{"formula": "Y3TaN4", "sg": "Cmmm", "case": "(201) surface", "xc": "r²SCAN", "work function [eV]": 1.61}
{"formula": "tetragonal SrPd2Si2 (strontium palladium silicide)", "sg": "I4/mmm, tetragonal", "case": "(102) face", "xc": "r²SCAN", "work function [eV]": 3.15}
{"formula": "monoclinic B1 Hf2 N4 Ti3", "sg": "C2/m, monoclinic", "case": "(10-3) face", "xc": "r²SCAN", "work function [eV]": 2.96}
{"formula": "BiCuOTe", "sg": "P4/nmm", "case": "(101) surface", "xc": "r²SCAN", "work function [eV]": 3.61}
{"formula": "orthorhombic YNi4Si (yttrium nickel silicide)", "sg": "Cmmm, orthorhombic", "case": "(131) face, spin polarization neglected", "xc": "r²SCAN", "work function [eV]": 4.14}
{"formula": "TiIrGe", "sg": "Pnma", "case": "(101) surface", "xc": "r²SCAN", "work function [eV]": 4.25}
{"formula": "orthorhombic YTaN2 (yttrium tantalum nitride)", "sg": "Pnma, orthorhombic", "case": "(102) face", "xc": "r²SCAN", "work function [eV]": 2.50}
{"formula": "tetragonal PrNi2Ge2 (praseodymium nickel germanide)", "sg": "I4/mmm, tetragonal", "case": "(105) face, spin polarization neglected", "xc": "r²SCAN", "work function [eV]": 3.70}